r²SCAN predicts that a (110) slab of Sc₅IrNi₄ (P4/mmm) (6.6 Å film) (remark: doubtful) has an electronic DOS in a window of about ±0.2 eV centered on the Fermi energy of 0.733 states/eV per atom. r²SCAN gives the neutral Sr self-interstitial in Sr₂LaNbN₄ (Pmn2₁) (32-atom cell, from the pure elements) (remark: doubtful) a formation energy of 3.3 eV. PBEsol+DMFT gives an Al atom occupying a Ga lattice site in Hf₂FeIr₂CoGa₂ (P4̄m2) (12.5% Al) a largest screened d-shell local moment in the paramagnetic phase of 0.648 Bohr magnetons and a largest instantaneous d-shell magnetic moment of 1.698 Bohr magnetons. r²SCAN+rVV10 predicts that Ga substituting for Cu in CuCr2Te4 (I41/amd) (1 in 4) (remark: doubtful: it includes the strain energy of another functional's geometry) has a ΔE_sub of -0.4 eV. r²SCAN+D3(BJ) predicts that an isolated sheet of Nb₂CSSe (P3m1) (2 layers) has a cleavage energy E_cl of 0.6 J m⁻². N12-SX gives a (100) slab of Cs₂TeCl₄Br₂ (I4/mmm) (11.3 Å film) (remark: doubtful: it includes the strain energy of another functional's geometry) a surface energy γ of 0.1 J m⁻². r²SCAN predicts that AlGaSeSTe (Cc) has a mean separation ⟨d⟩ between gallium and its 4 closest neighbors of 2.426 angstrom and a mean separation ⟨d⟩ between aluminum and its 4 closest neighbors of 2.432 angstrom. PBEsol predicts that Pt6Ni5Si (C2/m) (remark: doubtful) has an electronic DOS in a window of about ±0.4 eV centered on the Fermi energy of 1.312 states/eV per atom.